Formula, Symmetry, Theory, Remark, ε_s
monoclinic MgCd3S3Se, Cm, GGA-PBEsol, doubtful, 9.1